First-principles data

When 1-octanethiol adsorbed on amorphous HfO2 with 6.7 OH per nm² (2.39 nm² cell, gas at 10 Pa) is calculated with transition-state theory on rev-vdW-DF2//r2SCAN+rVV10 (remark: not checked against measurements; one patch of a glass that a learned potential made), the log10 of the fractional coverage of physisorbed or chemisorbed intact molecules in equilibrium with the gas at 250 °C, not counting reactions is -4.0.